{"compound": "Mg3Rb2H8", "space_group": "C2/m", "method": "DFT (r2SCAN)", "formation energy [eV per atom]": -0.29}
{"compound": "V2LiNaO6 (100) surface", "space_group": "C2/c", "method": "DFT (r2SCAN)", "surface energy [J/m²]": 0.46}
{"compound": "CuBeGaSe3", "space_group": "Cc", "method": "r²SCAN+rVV10", "bulk modulus [GPa]": 75}
{"compound": "V5Mn4Os", "space_group": "P4/mmm", "system": "(111) surface", "method": "DFT (r2SCAN)", "surface energy [J/m²]": 2.56}
{"compound": "Sr4Zr3O10", "space_group": "I4/mmm", "system": "(110) surface", "method": "DFT (r2SCAN)", "remark": "perhaps lowered by a distortion", "surface energy [J/m²]": 1.07}
{"compound": "Zr6PdZn", "space_group": "I4/mmm", "method": "DFT (r2SCAN)", "formation energy [eV per atom]": -0.24}
{"compound": "CoMn3Si4 (10-11) surface", "space_group": "R3", "method": "DFT (r2SCAN)", "surface energy [J/m²]": 1.81}
{"compound": "TaSnSe2", "space_group": "P-6m2", "method": "DFT (r2SCAN)", "volume [Å³ per atom]": 23.7}